Simulation summary

Within DFT (LDA), LiMgH3 (No. 161) (+1.5% shear strain between [11-20] and [1-100]) is found to have a theoretical band gap of 3.82 eV.

Within DFT-HSE06, Ba2CoO3 (Immm) (remark: doubtful) is found to have a theoretical band gap of 2.14 eV.

Within DFT-HSE06, NbGaN2 (P3m1) is found to have a theoretical band gap of 0.00 eV.

AuIrSe2 (R-3m) was studied in DFT-HSE06, where its theoretical band gap equals 1.57 eV.

Within DD-RSH-CAM, Al3BP4 (No. 115) is found to have a theoretical band gap of 1.87 eV.

Within DFT-PBEsol, Pb2SbBr (No. 166) is found to have a theoretical band gap of 0.00 eV.

Within DFT-HSE06, Hf2Sb (Fmmm) is found to have a theoretical band gap of 0.00 eV.

Zn2OSe (P3m1) (at 1 GPa) was studied in N12, where its theoretical band gap equals 0.00 eV.

TiNbV2N4 (No. 156) was studied in DFT-r2SCAN, where its theoretical band gap equals 0.00 eV.

Within DFT-r2SCAN, RbCa2Cl5 (No. 71) (+2.4% shear strain between [010] and [100]) is found to have a theoretical band gap of 5.36 eV.

Within DFT-PBEsol, EuMn2Sb2 (P-3m1) (remark: not the ground state) is found to have a theoretical band gap of 0.00 eV.

YKSe2 (No. 164) (on the lattice of YAgSe2) was studied in DFT-HSE06, where its theoretical band gap equals 2.58 eV.

Within DFT-r2SCAN, cadmium metaphosphate (No. 162) is found to have a theoretical band gap of 4.93 eV.

Within B1WC, Ba4SSe3 (No. 65) is found to have a theoretical band gap of 2.91 eV.

CsCu2BiCl6 (No. 148) (at 1.5 GPa) was studied in DD-RSH-CAM, where its theoretical band gap equals 5.51 eV.

Within DFT-PBEsol, VInAsF6 (No. 143) is found to have a theoretical band gap of 0.88 eV.

HfNb2 (P-6m2) was studied in DFT-r2SCAN, where its theoretical band gap equals 0.00 eV.

InAl4P4Sb (No. 160) (+3% uniaxial strain along [11-20]) was studied in DFT-r2SCAN, where its theoretical band gap equals 0.36 eV.

Ti2CoAl3 (No. 123) was studied in DFT-HSE06, where its theoretical band gap equals 0.00 eV.

V3Co2Ir (C2/m) was studied in DFT-HSE06, where its theoretical band gap equals 0.00 eV.

Within PBEsol+DMFT, Ni4Sn5Ge3 (No. 215) (+0.8% uniaxial strain along [001]) is found to have a theoretical band gap of 0.00 eV.

IrAl6Si2 (No. 189) was studied in DFT-HSE06, where its theoretical band gap equals 0.00 eV.

Sr4SnTe5 (No. 139) (-1.5% uniaxial strain along [001]) was studied in DFT-HSE06, where its theoretical band gap equals 1.23 eV.

Within SCAN+rVV10, Cs2AcLaSe4 (No. 10) is found to have a theoretical band gap of 2.56 eV.